1. Cl6CsRbScTl in F-43m, No. 216: DFT-PBE (remark: doubtful: it includes the strain energy of another functional's geometry) ΔH_mix relative to Cs2ScTlCl6 (Fm-3m) and Rb2ScTlCl6 (Fm-3m) 0.030 meV atom⁻¹